First-principles data

r2SCAN run on Co3GdB2 (space group P6/mmm, no. 191) finished: reflectance (450 nm) = 45 %, reflectance (550 nm) = 53 %, reflectance (633 nm) = 55 %, reflectance (650 nm) = 55 %
r2SCAN run on Al16Os7Hf6 (space group Fm-3m, no. 225) finished: reflectance (450 nm) = 52 %, reflectance (550 nm) = 48 %, reflectance (633 nm) = 50 %, reflectance (650 nm) = 50 %
r2SCAN run on La4Pt3Cu (space group Pm) finished: reflectance (450 nm) = 41 %, reflectance (550 nm) = 46 %, reflectance (633 nm) = 49 %, reflectance (650 nm) = 50 %
r2SCAN run on Ga6IrLa (space group P4/mmm, no. 123) finished: reflectance (450 nm) = 54 %, reflectance (550 nm) = 53 %, reflectance (633 nm) = 56 %, reflectance (650 nm) = 57 %
r2SCAN run on Rh4NbZr5 (space group P4/mmm, no. 123) finished: reflectance (450 nm) = 42 %, reflectance (550 nm) = 54 %, reflectance (633 nm) = 60 %, reflectance (650 nm) = 62 %
r2SCAN run on OsDy2B6 (space group Pbam, no. 55) finished: reflectance (450 nm) = 45 %, reflectance (550 nm) = 44 %, reflectance (633 nm) = 44 %, reflectance (650 nm) = 44 %
r2SCAN run on InV4C2P (space group P-6m2, no. 187) finished: reflectance (450 nm) = 49 %, reflectance (550 nm) = 51 %, reflectance (633 nm) = 50 %, reflectance (650 nm) = 49 %
r2SCAN run on Cu2MgCa8 (space group C2/m, no. 12) finished: reflectance (450 nm) = 62 %, reflectance (550 nm) = 71 %, reflectance (633 nm) = 74 %, reflectance (650 nm) = 74 %
r2SCAN run on CoEuOSe (space group P6_3mc, no. 186) finished: reflectance (450 nm) = 17 %, reflectance (550 nm) = 15 %, reflectance (633 nm) = 14 %, reflectance (650 nm) = 15 %
r2SCAN run on Ga4ZnIr (space group I4/mcm, no. 140) finished: reflectance (450 nm) = 44 %, reflectance (550 nm) = 45 %, reflectance (633 nm) = 54 %, reflectance (650 nm) = 56 %
r2SCAN run on Sr2MgPt3Ge4 (space group P-4m2) finished: reflectance (450 nm) = 41 %, reflectance (550 nm) = 53 %, reflectance (633 nm) = 60 %, reflectance (650 nm) = 61 %
r2SCAN+rVV10 run on SnHfSe4 (space group C2/m, no. 12) finished: reflectance (450 nm) = 26 %, reflectance (550 nm) = 31 %, reflectance (633 nm) = 35 %, reflectance (650 nm) = 35 %
r2SCAN run on PtSc3C (space group Pm-3m, no. 221) finished: reflectance (450 nm) = 42 %, reflectance (550 nm) = 43 %, reflectance (633 nm) = 45 %, reflectance (650 nm) = 46 %
r2SCAN run on AuSr2Si (space group P2_1/m, no. 11) finished: reflectance (450 nm) = 34 %, reflectance (550 nm) = 41 %, reflectance (633 nm) = 52 %, reflectance (650 nm) = 54 %
r2SCAN run on AgNiMg2 (space group P4/mmm, no. 123) finished: reflectance (450 nm) = 74 %, reflectance (550 nm) = 65 %, reflectance (633 nm) = 57 %, reflectance (650 nm) = 56 %
r2SCAN run on Ga3Ni2Ti3 (space group P-62m, no. 189) finished: reflectance (450 nm) = 55 %, reflectance (550 nm) = 56 %, reflectance (633 nm) = 57 %, reflectance (650 nm) = 56 %
r2SCAN run on DyGa2 (space group P6/mmm) finished: reflectance (450 nm) = 43 %, reflectance (550 nm) = 45 %, reflectance (633 nm) = 50 %, reflectance (650 nm) = 52 %
r2SCAN run on La4B3C4 (space group P2/m, no. 10) finished: reflectance (450 nm) = 27 %, reflectance (550 nm) = 29 %, reflectance (633 nm) = 30 %, reflectance (650 nm) = 29 %
r2SCAN run on CuPd6Y (space group P4/mmm, no. 123) finished: reflectance (450 nm) = 56 %, reflectance (550 nm) = 48 %, reflectance (633 nm) = 51 %, reflectance (650 nm) = 52 %
r2SCAN+rVV10 run on La8Sb3Te4Se (space group R-3m) finished: reflectance (450 nm) = 30 %, reflectance (550 nm) = 26 %, reflectance (633 nm) = 24 %, reflectance (650 nm) = 23 %
r2SCAN run on Nb12Ge3As (space group Pmmm) finished: reflectance (450 nm) = 55 %, reflectance (550 nm) = 57 %, reflectance (633 nm) = 57 %, reflectance (650 nm) = 57 %
r2SCAN run on δ-titanium mononitride finished: reflectance (450 nm) = 18 %, reflectance (550 nm) = 73 %, reflectance (633 nm) = 86 %, reflectance (650 nm) = 88 %
r2SCAN run on Y5AlS4 (space group I4/m) finished: reflectance (450 nm) = 34 %, reflectance (550 nm) = 38 %, reflectance (633 nm) = 44 %, reflectance (650 nm) = 46 %
r2SCAN run on Ag4Mg5 (space group I4/mmm, no. 139) finished: reflectance (450 nm) = 77 %, reflectance (550 nm) = 70 %, reflectance (633 nm) = 67 %, reflectance (650 nm) = 67 %
r2SCAN run on AlPt3Ti (space group C2/c, no. 15) finished: reflectance (450 nm) = 50 %, reflectance (550 nm) = 51 %, reflectance (633 nm) = 57 %, reflectance (650 nm) = 57 %
r2SCAN+rVV10 run on IrLaCa2 (space group Cmcm, no. 63) finished: reflectance (450 nm) = 44 %, reflectance (550 nm) = 48 %, reflectance (633 nm) = 51 %, reflectance (650 nm) = 52 %
r2SCAN run on In3Au3Y2Ca (space group Amm2, no. 38) finished: reflectance (450 nm) = 50 %, reflectance (550 nm) = 57 %, reflectance (633 nm) = 60 %, reflectance (650 nm) = 60 %
r2SCAN run on TaV3Ru4 (space group R-3m) finished: reflectance (450 nm) = 61 %, reflectance (550 nm) = 58 %, reflectance (633 nm) = 58 %, reflectance (650 nm) = 58 %
r2SCAN run on ordered CaGa0.8Al0.2 (space group P4/mmm, no. 123) finished: reflectance (450 nm) = 56 %, reflectance (550 nm) = 63 %, reflectance (633 nm) = 67 %, reflectance (650 nm) = 67 %
r2SCAN run on TaNb2W (space group P4/mmm) finished: reflectance (450 nm) = 53 %, reflectance (550 nm) = 54 %, reflectance (633 nm) = 55 %, reflectance (650 nm) = 55 %
r2SCAN+rVV10 run on PdSb3 (space group Im-3, no. 204) finished: reflectance (450 nm) = 53 %, reflectance (550 nm) = 58 %, reflectance (633 nm) = 60 %, reflectance (650 nm) = 60 %
r2SCAN+rVV10 run on P2H4I3 (space group C2/c, no. 15) finished: reflectance (450 nm) = 24 %, reflectance (550 nm) = 36 %, reflectance (633 nm) = 38 %, reflectance (650 nm) = 38 %